Simulation summary

| Compound | Symmetry | Theory | Remark | Maximum zone-center phonon frequency (no LO-TO splitting) [1/cm] |
|---|---|---|---|---|
| lanthanum cobalt nickel phosphide LaCoNiP2 | I-4m2, no. 119 | PET-OMat-S (machine-learned potential) | without LO-TO splitting | 331 |
| Sn2ZrF8 | C2/m | rVV10 | without LO-TO splitting | 566 |
| Cs2Al2P2S | C2/m, no. 12 | DFT-PBEsol | without LO-TO splitting | 432 |
| Hf-Nb-Ru compound Hf5NbRu4 | P4/mmm, no. 123 | DFT-PBEsol | without LO-TO splitting | 216 |